gas-phase reaction Hf(MeCp)2(CH3)2 + Si(NH2)4 → Hf(NHSi(NH2)3)(MeCp)(CH3)2 + MeCpH, second reactant: a molecular model of an amino group; surface modeled: silicon nitride; MeCpH: 1-methylcyclopentadiene; PW6B95-D3(BJ)//ωB97X-D3(BJ) (remark: not checked against measurements; another of the model's groups binds in the highest saddle, which may lie too low); activation enthalpy ΔH‡ at 298 K for the singlet pathway from isolated reactants 90.8 kJ mol⁻¹
metathesis reaction SiHCl₃ + Al(CH₃)₃ → SiCl₃CH₃ + AlH(CH₃)₂ in the gas phase; PW6B95-D3(BJ)//ωB97X-D3(BJ) (remark: not checked against measurements); activation enthalpy ΔH‡ at 298 K for the singlet pathway from isolated reactants 67.3 kJ mol⁻¹
gas-phase reaction SbH3 + H2O → SbH2(OH) + H2; ωB97M-V//PBE0-D3(BJ) (remark: not checked against measurements; the barrier from the reactants' complex may be much higher); one-step activation enthalpy at 298 K relative to the separated reactants 170.9 kJ mol⁻¹; one-step free-energy barrier at T = 298 K and p = 1 bar, measured from the isolated reactants 210 kJ mol⁻¹; one-step free-energy barrier at T = 500 K and p = 1 bar, measured from the isolated reactants 237 kJ mol⁻¹; one-step free-energy barrier at T = 700 K and p = 1 bar, measured from the isolated reactants 264 kJ mol⁻¹
gas-phase ligand exchange Pt(MeCp)(CH3)3 + AlCl3 → Pt(MeCp)(CH3)2Cl + Al(CH3)Cl2; PBE0-D3(BJ)//ωB97X-D3(BJ) (remark: not checked against measurements; the saddle lies below the separated products); activation enthalpy ΔH‡ at 298 K for the singlet pathway from isolated reactants 50.3 kJ mol⁻¹
gas-phase reaction Rh(EtCp)(C2H4)2 + NH3 → Rh(NH2)(C2H4)2 + EtCpH; PBE0-D3(BJ) (remark: not checked against measurements; the saddle lies below the separated products; the barrier from the reactants' complex may be much higher); one-step activation enthalpy at 298 K relative to the separated reactants 156.3 kJ mol⁻¹; activation entropy at 298 K and 1 bar for a single step, relative to separated reactants -155 J/(mol K)
gas-phase reaction BH2I → BI + H2; CCSD(T)//PBE0-D3(BJ) (remark: the same calculation in ωB97M-V missed its lab check on main-group barriers); activation enthalpy at 298 K (one step) 355.3 kJ mol⁻¹
bimolecular oxidative-addition reaction between IrCl(CO)₃(g) and H₂(g) producing IrH₂Cl(CO)₃(g); ωB97M-V//ωB97X-D3(BJ) (remark: this method missed its lab check on activation energies); activation enthalpy ΔH‡ at 298 K for the singlet pathway from isolated reactants 41.2 kJ mol⁻¹
the gas-phase reaction TiCl4 + H2O → TiCl3(OH) + HCl; PBE0-D3(BJ) (remark: not checked against measurements; the barrier from the reactants' complex may be much higher); one-step activation enthalpy at 298 K relative to the separated reactants 36.2 kJ mol⁻¹; activation entropy at 298 K and 1 bar for a single step, relative to separated reactants -129 J/(mol K)
gas-phase reaction Si(OMe)4 → SiH(OMe)3 + HCHO; ωB97M-V//PBE0-D3(BJ) (remark: not checked against measurements); enthalpy of activation at 298 K (one step) 320.6 kJ mol⁻¹; Δ‡G (one step, 298 K, 1 bar) 324 kJ mol⁻¹; Δ‡G (one step, 500 K, 1 bar) 324 kJ mol⁻¹; Δ‡G (one step, 700 K, 1 bar) 324 kJ mol⁻¹
gas-phase reaction BeEt2 → BeHEt + C2H4; PBE0-D3(BJ) (remark: not checked against measurements; the saddle lies below the separated products); enthalpy of activation at 298 K (one step) 123.9 kJ mol⁻¹; entropy of activation at 298 K and 1 bar (one step) -18 J/(mol K)
the gas-phase reaction MgCp2 + H2O → MgCp(OH) + CpH; PBE0-D3(BJ) (remark: not checked against measurements; the saddle lies below the separated products; the barrier from the reactants' complex may be much higher); one-step activation enthalpy at 298 K relative to the separated reactants 18.7 kJ mol⁻¹; activation entropy at 298 K and 1 bar for a single step, relative to separated reactants -129 J/(mol K)
the gas-phase reaction Co(MeCp)2 + HF → Co(MeCp)F + MeCpH; ωB97M(2)//PBE0-D3(BJ) (remark: not checked against measurements; the saddle lies below the separated products; far from the other functionals; a ground state's spin is unsure; the products need a change of spin; the barrier from the reactants' complex may be much higher); one-step activation enthalpy at 298 K relative to the separated reactants 142.2 kJ mol⁻¹